Cd4Pt4SiGe3 (Pm, monoclinic) by PET-OMAD-S (machine-learned potential) (remark: doubtful: it relaxed to a cell whose proportions differ from the given one's by over 8%) → ΔH_f -0.37 eV atom⁻¹
Rb2Na3Br5 (C2/m) by BEEF-vdW (remark: doubtful: it includes the strain energy of another functional's geometry) → ΔH_f -1.82 eV atom⁻¹
lead orthogermanate (Pb2GeO4) (Fddd, orthorhombic) by BEEF-vdW → ΔH_f -1.47 eV atom⁻¹
palladium silicide (Pd2Si) (P4/nmm, tetragonal) by r2SCAN+rVV10 (remark: doubtful: it includes the strain energy of another functional's geometry) → ΔH_f -0.63 eV atom⁻¹; vs expt.: Pd2Si (P-62m): formation enthalpy -240 kJ/mol (298 K)